DFT-r2SCAN predicts that a Ga atom (bonded to 5 O; to 4 O without the defect; 3.57 Å from the defect) at interstitial H (charge -1; as H on metal; nearest metals Zn at 1.7 Å, Ga at 1.7 Å, Ga at 3.1 Å, In at 3.4 Å and In at 3.4 Å) in non-crystalline InGaZnO4 (remark: such values missed their lab check; a learned potential made the glass; usually not the lowest form at this charge; includes a lasting rearrangement of the glass) has a ⁷¹Ga quadrupole coupling constant (C_Q) of -15.2 MHz and a η (EFG) of 0.75.